Simulation summary

With r2SCAN ΔSCF on r2SCAN+rVV10 geometries, we obtain for a surface W atom (bonded to 10 W, and to N and C of the adsorbate; 0.1 Å above the adsorbate-free surface's top heavy atom; one of 2 alike) beside intact adsorbed 1,3-dimethylimidazol-2-ylidene on W(110) (clean surface) (coverage 0.88 per nm²) (remark: its lab check passed, but had no case like this) a W 4f7/2 binding energy (referenced to the Fermi level, calibrated to one measured line) of 31.49 eV, a ΔBE(W 4f7/2) vs. the substrate peak of 0.10 eV, a W 4f7/2 initial-state shift vs. the substrate line of 0.19 eV and a final-state contribution to the W 4f7/2 core-level shift relative to the substrate peak of -0.09 eV.